| crystal | case | functional | remark | result |
|---|---|---|---|---|
| loss of H⁺ from the neutral complex [TiO(C₃H₂O₄)(H₂O)₃] to give [Ti(C₃H₂O₄)(OH)₃(H₂O)]⁻ in water | ligand, in any protonation state: malonate | ωB97M-V/SMD//B3LYP-D4 with 12 explicit outer waters | this method missed its lab check; the method's mean absolute error on like measurements is 1.6 log units | acid ionization constant (pK_a) at 25 °C 3.0; standard Gibbs free energy of reaction at 25 °C 17.2 kJ mol⁻¹ |
| reaction [Ga(C₃H₄N₂)(H₂O)₅]³⁺ ⇌ [Ga(C₃H₄N₂)(OH)(H₂O)₄]²⁺ + H⁺ in aqueous solution | ligand, in any protonation state: pyrazole | LC-ωPBE-D3(BJ)/SMD//B3LYP-D4 with no outer waters and a literature proton hydration energy | the same calculation in ωB97M-V/SMD missed its lab check; the method's mean absolute error on like measurements is 4.1 log units | acid ionization constant (pK_a) at 25 °C -1.5 |
| aqueous-phase conversion of [Ni(C₅H₇O₂)(H₂O)₄]⁺ to [Ni(C₅H₇O₂)(OH)(H₂O)₃] with release of H⁺ | ligand, in any protonation state: acetylacetonate | ωB97M-V/SMD//B3LYP-D4 with no outer waters and a literature proton hydration energy | this method missed its lab check; the method's mean absolute error on like measurements is 4.1 log units | acid ionization constant (pK_a) at 25 °C 12.7; standard Gibbs free energy of reaction at 25 °C 72.3 kJ mol⁻¹ |
| dissociation equilibrium [TiO(C₂H₂O₄)(H₂O)₄]²⁺ ⇄ H⁺ + [Ti(C₂O₄)(OH)(H₂O)₃]⁺ + H₂O in aqueous medium | ligand, in any protonation state: oxalate | ωB97M-V/SMD//B3LYP-D4 with no outer waters and a literature proton hydration energy | this method missed its lab check; the method's mean absolute error on like measurements is 4.1 log units | acid ionization constant (pK_a) at 25 °C -12.4; standard Gibbs free energy of reaction at 25 °C -70.6 kJ mol⁻¹ |
| aqueous-phase conversion of [TaCl₂(OH)₄]⁻ to [TaOCl₂(OH)₃]²⁻ with release of H⁺ | - | PBE0-D3(BJ)/SMD//B3LYP-D4 with 12 explicit outer waters | the same calculation in ωB97M-V/SMD missed its lab check; the method's mean absolute error on like measurements is 2.2 log units | acid ionization constant (pK_a) at 25 °C 1.9 |
| aqueous-phase conversion of [NbO(O₂)(OH)₂(H₂O)₂]⁻ to [NbO(O₂)(OH)₃(H₂O)]²⁻ with release of H⁺ | ligand, in any protonation state: peroxide | ωB97M-V/C-PCM//B3LYP-D4 with no outer waters and a literature proton hydration energy | the same calculation in ωB97M-V/SMD missed its lab check | acid ionization constant (pK_a) at 25 °C 15.0 |
| aqueous acid–base equilibrium [Hf(C₂H₃O₂)(OH)₃(H₂O)₃] ⇌ [Hf(C₂H₃O₂)(OH)₄(H₂O)]⁻ + H⁺ + H₂O | ligand, in any protonation state: acetate | ωB97M-V/SMD//B3LYP-D4 with 12 explicit outer waters | this method missed its lab check; the method's mean absolute error on like measurements is 1.6 log units | acid ionization constant (pK_a) at 25 °C 6.6; standard Gibbs free energy of reaction at 25 °C 37.8 kJ mol⁻¹ |
| the aqueous equilibrium [BaCl(H2O)7]⁺ + H2O ⇌ [BaCl(OH)(H2O)7] + H⁺ | - | ωB97M-V/SMD//B3LYP-D4 with no outer waters and a literature proton hydration energy | this method missed its lab check; the method's mean absolute error on like measurements is 4.1 log units | acid ionization constant (pK_a) at 25 °C 16.0; standard Gibbs free energy of reaction at 25 °C 91.2 kJ mol⁻¹ |
| loss of H⁺ from [MoO(OH)(H₂O)₄]²⁺ to form [MoO(OH)₂(H₂O)₃]⁺ in aqueous solution | - | ωB97M-V/C-PCM//B3LYP-D4 with no outer waters and a literature proton hydration energy | the same calculation in ωB97M-V/SMD missed its lab check | acid ionization constant (pK_a) at 25 °C -14.9 |
| loss of H⁺ from the neutral complex [Co(C₂H₆O₇P₂)(H₂O)₄] to give [Co(C₂H₅O₇P₂)(H₂O)₄]⁻ in water | ligand, in any protonation state: 1-hydroxyethane-1,1-diphosphonate | r²SCAN-D4/SMD//B3LYP-D4 with no outer waters and a literature proton hydration energy | the same calculation in ωB97M-V/SMD missed its lab check; the method's mean absolute error on like measurements is 4.0 log units | acid ionization constant (pK_a) at 25 °C 5.0 |
| loss of H⁺ from [CrCl(H₂O)₅]²⁺ to form [CrCl(OH)(H₂O)₄]⁺ in aqueous solution | - | PBE0-D3(BJ)/SMD//B3LYP-D4 with 12 explicit outer waters | the same calculation in ωB97M-V/SMD missed its lab check; the method's mean absolute error on like measurements is 2.2 log units | acid ionization constant (pK_a) at 25 °C 3.1 |
| the aqueous equilibrium [WO2Cl2(H2O)2] ⇌ [WO2Cl2(OH)(H2O)]⁻ + H⁺ | - | ωB97M-V/SMD//B3LYP-D4 with no outer waters and a literature proton hydration energy | this method missed its lab check; the method's mean absolute error on like measurements is 4.1 log units | acid ionization constant (pK_a) at 25 °C -4.3; standard Gibbs free energy of reaction at 25 °C -24.5 kJ mol⁻¹ |
| the aqueous equilibrium [TiOCl2(H2O)3] ⇌ [TiOCl2(OH)(H2O)2]⁻ + H⁺ | - | ωB97M-V/SMD//B3LYP-D4 with 12 explicit outer waters plus a DLPNO-CCSD(T) correction found without them | the same calculation in ωB97M-V/SMD missed its lab check; the method's mean absolute error on like measurements is 1.9 log units | acid ionization constant (pK_a) at 25 °C 7.3 |
| loss of H⁺ from the neutral complex [Si(OH)₄] to give [SiO(OH)₃]⁻ in water | - | ωB97M-V/SMD//B3LYP-D4 with 12 explicit outer waters plus a DLPNO-CCSD(T) correction found without them | the same calculation in ωB97M-V/SMD missed its lab check; the method's mean absolute error on like measurements is 1.9 log units | acid ionization constant (pK_a) at 25 °C 9.3 |
| aqueous-phase conversion of [Zn(H₃SiO₄)(H₂O)₅]⁺ to [Zn(H₃SiO₄)(OH)(H₂O)₄] with release of H⁺ | ligand, in any protonation state: silicate | r²SCAN-D4/SMD//B3LYP-D4 with no outer waters and a literature proton hydration energy | the same calculation in ωB97M-V/SMD missed its lab check; the method's mean absolute error on like measurements is 4.0 log units | acid ionization constant (pK_a) at 25 °C 9.2 |
| loss of H⁺ from [In(C₂H₄NO₂)(H₂O)₄]²⁺ to form [In(C₂H₄NO₂)(OH)(H₂O)₃]⁺ in aqueous solution | ligand, in any protonation state: glycinate | DLPNO-CCSD(T)/CBS//B3LYP-D4 plus ωB97M-V/SMD solvation with no outer waters and a literature proton hydration energy | the same calculation in ωB97M-V/SMD missed its lab check; the method's mean absolute error on like measurements is 4.4 log units | acid ionization constant (pK_a) at 25 °C 1.5 |
| dissociation H₃NSO₃ ⇌ H₂NSO₃⁻ + H⁺ in water | ligand, in any protonation state: sulfamate | ωB97M-V/SMD//B3LYP-D4 with 12 explicit outer waters | the method's mean absolute error on like measurements is 1.1 log units | acid ionization constant (pK_a) at 25 °C 0.8; standard Gibbs free energy of reaction at 25 °C 4.7 kJ mol⁻¹ |
| loss of H⁺ from [Pd(H₂O)₄]²⁺ to form [Pd(OH)(H₂O)₃]⁺ in aqueous solution | - | DLPNO-CCSD(T)/CBS//B3LYP-D4 plus ωB97M-V/SMD solvation with no outer waters and a literature proton hydration energy | the same calculation in ωB97M-V/SMD missed its lab check; the method's mean absolute error on like measurements is 4.4 log units | acid ionization constant (pK_a) at 25 °C -2.2 |
| equilibrium C₂H₃O₃⁻(aq) ⇌ C₂H₂O₃²⁻(aq) + H⁺(aq) | ligand, in any protonation state: glycolate | r²SCAN-D4/SMD//B3LYP-D4 with no outer waters and a literature proton hydration energy | the same calculation in ωB97M-V/SMD missed its lab check; the method's mean absolute error on like measurements is 3.4 log units | acid ionization constant (pK_a) at 25 °C 27.2 |
| dissociation equilibrium [Sn(C₃H₄N₂)(H₂O)₃]²⁺ ⇄ H⁺ + [Sn(C₃H₄N₂)(OH)(H₂O)]⁺ + H₂O in aqueous medium | ligand, in any protonation state: imidazole | r²SCAN-D4/SMD//B3LYP-D4 with no outer waters and a literature proton hydration energy | the same calculation in ωB97M-V/SMD missed its lab check; the method's mean absolute error on like measurements is 4.0 log units | acid ionization constant (pK_a) at 25 °C 0.2 |
| aqueous equilibrium [Cu(C6H5O7)(H2O)3]⁻ ⇌ [Cu(C6H5O7)(OH)(H2O)]²⁻ + H2O + H⁺ | ligand, in any protonation state: citrate | ωB97M-V/SMD//B3LYP-D4 with 12 explicit outer waters | this method missed its lab check; the method's mean absolute error on like measurements is 1.6 log units | acid ionization constant (pK_a) at 25 °C 11.0; standard Gibbs free energy of reaction at 25 °C 62.6 kJ mol⁻¹ |
| ionization equilibrium [Cu(C₃H₄N₂)(H₂O)₂]⁺ ⇌ H⁺ + [Cu(C₃H₄N₂)(OH)] + H₂O in aqueous media | ligand, in any protonation state: imidazole | DLPNO-CCSD(T)/CBS//B3LYP-D4 plus ωB97M-V/SMD solvation with no outer waters and a literature proton hydration energy | the same calculation in ωB97M-V/SMD missed its lab check; the method's mean absolute error on like measurements is 4.4 log units | acid ionization constant (pK_a) at 25 °C 5.2 |
| loss of H⁺ from [In(HO₂)(H₂O)₅]²⁺ to form [In(HO₂)(OH)(H₂O)₄]⁺ in aqueous solution | ligand, in any protonation state: peroxide | ωB97M-V/SMD//B3LYP-D4 with 12 explicit outer waters | this method missed its lab check; the method's mean absolute error on like measurements is 1.6 log units | acid ionization constant (pK_a) at 25 °C 4.5; standard Gibbs free energy of reaction at 25 °C 25.7 kJ mol⁻¹ |
| ionization equilibrium [SbCl(OH)₂] + H₂O ⇌ H⁺ + [SbCl(OH)₃]⁻ in water | - | PBE0-D3(BJ)/SMD//B3LYP-D4 with 12 explicit outer waters | the same calculation in ωB97M-V/SMD missed its lab check; the method's mean absolute error on like measurements is 2.2 log units | acid ionization constant (pK_a) at 25 °C 2.1 |